Computed values

We ran hybrid DFT (HSE06) on the K_{Ba} defect in ordered Ba0.5Sr0.5 (P63/mmc) (1 in 18) and found that its substitutional energy is 0.33 eV.
When SrV2O6 (C2/m) is calculated with DFT-PBEsol, the static dielectric constant ε_0 is 25.4.
We ran DFT-PBEsol on the V_{H}^0 defect in CeRuSiH (P4/nmm) (32-atom cell) and found that its average nearest-neighbor outward relaxation at the defect site is 0.067 Å and its largest atomic shift in the host crystal is 0.067 Å.
When ZrTaV2Ge2 (P4mm) is calculated with DFT (r2SCAN), the unit-cell parameter a is 3.643 Å and the unit-cell edge length c is 7.208 Å.
We ran DFT (LDA) on the P_{O} defect (next to 1 Al) in Ca3Al2O6 (tricalcium aluminate) (I4/mmm) (1 in 30) (remark: doubtful: it includes the strain energy of another functional's geometry) and found that its substitutional energy is 7.91 eV.
When Ti2TaNbC4 (Pmmm) is calculated with mBEEF, the D(E) averaged from about 0.4 eV below to about 0.4 eV above E_F is 0.265 states/eV per atom.
When the Si_{Ga} defect in InGeGaTe3 (P3m1) (1 in 4) is calculated with hybrid DFT (HSE06) (remark: doubtful: it includes the strain energy of another functional's geometry), the substitutional energy is 0.94 eV.
We ran N12 on Bi2Sb3GaTe9 (Cm) (remark: doubtful: it includes the strain energy of another functional's geometry) and found that its E_f is -0.15 eV atom⁻¹.
When the (110) surface of ZrTi2Fe3 (P4/mmm) (4.2 Å film) is calculated with DFT-PBEsol, the calculated band-gap energy is 0.00 eV.
We ran DFT-PBEsol on SrAlGa5 (P4mm) and found that its E_f is -0.23 eV atom⁻¹.
When LiPdH (P4/mmm) is calculated with DFT (r2SCAN), the D(E) averaged from about 0.4 eV below to about 0.4 eV above E_F is 0.133 states/eV per atom.
When the MnNiF6 (11-20) surface (R-3) (4.9 Å film) is calculated with HISS, the conduction band minimum below the vacuum level is 7.66 eV.
We ran DFT (r2SCAN) on the W_{Mo} defect (next to 4 Se and 2 Te) in a sheet of Mo2VSe5Te (1 in 6) and found that its net μ_spin per cell is 2.998 Bohr magnetons and its maximum atom-resolved spin moment is 0.988 Bohr magnetons.
We ran DFT (r2SCAN) on the LaNiO3 (010) surface (C2/c) (5.4 Å film) and found that its work function is 5.73 eV.
When Bi4Ta2O11 (P-1) is calculated with hybrid DFT (HSE06), the calculated max. energy gap near E_F is 4.115 eV and the calculated energy gap between occupied and unoccupied states is 4.115 eV.
We ran DFT (LDA) on the (001) surface of Ba3Ag2Sn2 (C2/m) (7.8 Å film) and found that its E_surf is 0.79 J/m^2.
When HfMoN2 (P-6m2) is calculated with DFT (r2SCAN), the unit-cell parameter a is 2.947 Å, the unit-cell edge length c is 5.799 Å, the density is 11.51 g/cm³, the mean nearest-neighbour (NN) spacing is 2.202 Å and the shortest nearest-neighbor distance is 2.167 Å.
We ran DFT-PBEsol on Pt8AgAu (P2/m) and found that its incompressibility is 254 GPa.
When the V_{Ge}^0 defect in YNiGe (Pnma) (24-atom cell) is calculated with DFT (LDA), the D(E) averaged from about 0.4 eV below to about 0.4 eV above E_F is 0.611 states/eV per atom.
We ran HISS on the YTi2Ga2 (100) surface (I4/mmm) (6.0 Å film) (remark: doubtful: the cells may be in different spin or electronic states, so their differences needn't come from the stated change) and found that its D(E) averaged from about 0.2 eV below to about 0.2 eV above E_F is 0.453 states/eV per atom and its spin polarisation near the Fermi level is -20.22 %.
When a sheet of Ca2In2S5 (P-3m1) (1 layer) is calculated with DFT (LDA), the hole eff. mass (directional harmonic avg.) is 0.469 mₑ.
We ran DFT (r2SCAN) on the Hf_{Sc} defect (site 2 of 4) in Sc9ZrIn2 (P4/mmm) (11.1% Hf) and found that its unit-cell parameter a is 4.514 Å, its unit-cell edge length c is 13.72 Å, its ⟨d_NN⟩ (dopant site, 12-fold coordination) is 3.165 Å and its relative change in volume per atom is -1.154 %.
When the Cd_{Cr} defect in CrN (chromium mononitride) (I4/mmm) (1 in 16) is calculated with r²SCAN+rVV10, the D(E) averaged from about 0.4 eV below to about 0.4 eV above E_F is 0.372 states/eV per atom, the spin polarisation near the Fermi level is -9.63 %, the net μ_spin per cell is 3.458 Bohr magnetons and the maximum atom-resolved spin moment is 2.450 Bohr magnetons.
We ran DFT-PBEsol on the FeIr8 (110) surface (I4/mmm) (11.4 Å film) and found that its calculated band-gap energy is 0.00 eV.
When Pb4STe2Se (I4/mmm) is calculated with DFT-PBEsol, the E_f is -0.41 eV atom⁻¹.
When the V_{S}^0 defect (site 1 of 2) in Hf3S5Te (P31m) (27-atom cell, from the pure elements) is calculated with HSE06+D3(BJ) (remark: doubtful: it includes the strain energy of another functional's geometry), the formation energy E_f is 4.90 eV.
We ran DFT-PBEsol on Ca3MgSO3 (Amm2) and found that its volume is 14.7 Å³ per atom.
When Mg2NiBr6 (C2/m) is calculated with rVV10, the Voigt–Reuss–Hill shear modulus is 12.16 GPa, the Hill-averaged Young's modulus is 31.25 GPa, the maximum atom-resolved spin moment is 1.421 Bohr magnetons and the Poisson's ratio (Voigt–Reuss–Hill average) is 0.285.
We ran hybrid DFT (HSE06) on the Hf2GaN (11-20) surface (R-3m) (6.4 Å film) (remark: doubtful: it includes the strain energy of another functional's geometry) and found that its E_surf is 2.02 J/m^2.
When Ni3CuAl2 (P4/mmm) is calculated with DFT-PBEsol, the incompressibility is 181 GPa.
When Ce2Pd4PtGa3 (P-4m2) is calculated with DFT-PBEsol, the magnetic moment is 0.10 Bohr magnetons per atom.
When the Al_{Mg} defect in MgWRh6 (P4/mmm) (1 in 4) is calculated with DFT (LDA) (remark: doubtful: it includes the strain energy of another functional's geometry), the substitutional energy is -1.15 eV.